According to r²SCAN+D3(BJ), AsI3 (R-3, No. 148) (uniaxially strained by -1% along [1-100]) has an electron effective mass of 0.70 m_e. According to GGA-PBE, zinc-blende AlP (lattice parameters set to GaP values) has an electron effective mass of 0.31 m_e. At the PW91 level, Cu2InGaO4 (P-3m1) shows an electron effective mass of 0.47 m_e. At the optB88-vdW level, 2H-Se2W (uniaxially strained by -1% along [1-100]) (remark: doubtful) shows an electron effective mass of 0.46 m_e. At the GGA-PBE level, cubic InP (F-43m, No. 216) shows an electron effective mass of 0.06 m_e. In the lab, it shows an electron mass of 0.078 m_e (Γ valley). According to GGA-PBE, Cd4HfO8Sn (P2/m, No. 10) (biaxial ε∥ = -0.5%, (010) plane) has an electron effective mass of 0.18 m_e. At the GGA-PBEsol level, Al2CaO6Ti (P4/mmm, No. 123) shows an electron effective mass of 0.85 m_e. At the GLLB-SC level, CaO6SnSrTi (Pmmm, No. 47) (external pressure of 2.5 GPa) (remark: doubtful) shows an electron effective mass of 2.26 m_e. At the GFN1-xTB (tight binding) level, AlB7N8 (Imm2, No. 44) (remark: doubtful: it relaxed to a cell whose proportions differ from the given one's by over 8%) shows an electron effective mass of 1.27 m_e. At the mBJ level, PbZnO2 (P4mm) shows an electron effective mass of 0.72 m_e. At the GGA-PBE level, Cu4GaIn3O8 (P2/m, No. 10) (external pressure of 12 GPa) shows an electron effective mass of 0.49 m_e. According to r²SCAN, LiNaNb2O6 (R3, No. 146) (uniaxially strained by -1.6% along [0001]) has an electron effective mass of 1.40 m_e. According to r²SCAN, Cd4S3Se2Zn (R3m, No. 160) has an electron effective mass of 0.13 m_e. At the rSCAN level, wurtzite MgTe (biaxial ε∥ = +1.5%, (0001) plane) shows an electron effective mass of 0.19 m_e. According to GGA-PBEsol, AlGa3N4 (P3m1, No. 156) (+1.6% strain along [0001], no Poisson relaxation) has an electron effective mass of 0.20 m_e. At the GGA-PBEsol level, Ge2O4Sn (Pbam, No. 55) shows an electron effective mass of 0.49 m_e. According to r²SCAN, GeO4Zr (Cmmm, No. 65) has an electron effective mass of 0.40 m_e. According to DFT-LDA, InN2Sc (I-42d, No. 122) has an electron effective mass of 0.46 m_e. According to GGA-PBE, GaIn3O6 (R3, No. 146) (lattice parameters set to ScIn3O6 values) has an electron effective mass of 0.13 m_e. According to DFT-LDA, GeIn2O7Si (Cm, No. 8) (biaxial ε∥ = -2.25%, (001) plane) has an electron effective mass of 0.30 m_e. At the GLLB-SC level, I3Sb (P63, No. 173) (-3.6% strain along [11-20], no Poisson relaxation) shows an electron effective mass of 0.46 m_e. According to DFT-LDA, S3SeTeZn5 (Imm2, No. 44) has an electron effective mass of 0.12 m_e. At the GGA-PBEsol level, Li4S4Ti (I-42m, No. 121) shows an electron effective mass of 1.03 m_e. At the mBJ level, Cd2MgS4Zn (P3m1, No. 156) (+1.6% strain along [11-20], no Poisson relaxation) shows an electron effective mass of 0.32 m_e.